tetragonal TiSrO₃, missing Ti atom next to a La substitutional on Sr, charge -3, atom: Sr with 12 O at 2.52 to 3.05 Å, 3.2 Å from the defect / r2SCAN ΔSCF (remark: such values missed their lab check, which had only other elements) / Sr 3d core-level binding energy shift from the defect-free crystal 0.07 eV / initial-state Sr 3d binding-energy shift with respect to the pristine crystal 0.08 eV / final-state relaxation contribution to the Sr 3d BE shift from the perfect-lattice value -0.01 eV